DFT results

optB88-vdW//r²SCAN+rVV10 gives the reaction [C6H6O3P]* + Ru(tmm)(CO)3 → [C6H6O3P]Ru(tmm)(CO)2* + CO (Ru(tmm)(CO)3 = tricarbonyl(trimethylenemethane)ruthenium) at a full inhibitor layer of phenylphosphonic acid (bound by PhPO3H2 → PC6H6O3* + ½ H2; 4.5 per nm²) on TiN (100), bare (lateral cell area: 1.78 nm²) (remark: not checked against measurements; from a constrained structure, not a true saddle) an E_TS relative to the separated reactants of 5.13 eV. optB88-vdW//r²SCAN+rVV10 predicts that the reaction Hf(NEtMe)4 → C12H31HfN4* + H* (by C-H scission; Hf(NEtMe)4 = tetrakis(ethylmethylamido)hafnium) at a full inhibitor layer of aniline (bound by aniline → C6H6N* + ½ H2; 2.7 per nm²) on W (110), bare (lateral cell area: 1.48 nm²) (remark: not checked against measurements) has an E_TS relative to the separated reactants of -0.19 eV, an activation barrier from the adsorbed state of 1.04 eV and a transition-state destabilization by the inhibitor (positive if raised), inhibited minus uninhibited surface at their respective best sites of 2.53 eV. rev-vdW-DF2//r²SCAN+rVV10 predicts that the reaction [C6H5FN]* + HfCl4 → Cl* + [C6H5FN]HfCl3 at a full inhibitor layer of FC6H4NH2 (bound by FC6H4NH2 + OH* → C6H5NF* + H2O; 3.3 per nm²) on amorphous HfO2 surface with an OH density of 6.7 nm⁻² (lateral cell area: 1.19 nm²) (remark: not checked against measurements; from a constrained structure, not a true saddle; one patch of a glass that a learned potential made; the constraint may raise the top) has an E_TS relative to the separated reactants of 0.03 eV and an activation barrier from the adsorbed state of 0.61 eV. rev-vdW-DF2//r²SCAN+rVV10 gives the reaction [C4H9S]* + TiI4 → I* + [C4H9S]TiI3 at a full inhibitor layer of butanethiol (bound by BuSH → C4H9S* + ½ H2; 6.1 per nm²) on Cu (111), bare (lateral cell area: 1.48 nm²) (remark: not checked against measurements; a higher saddle may lie on the way; an inhibitor lifts off the surface, over an unknown barrier; includes a rearrangement of the surface; the top may be a constrained point on the way into the layer) an E_TS relative to the separated reactants of 1.70 eV.